DFT results

r2SCAN+rVV10 predicts that an F atom (bonded to Al of the surface) of reacted CF2 (split into C (on Al and N) and 2 × F (on Al)) on AlN(0001), with three F for every four top Al atoms (coverage 1.00 per nm²) (remark: the slab has an unscreened polarization field; other products may be lower) has a F–Al bond length to the surface of 1.69 Å and a perpendicular height above the outermost heavy atom of the adsorbate-free substrate of -0.1 Å.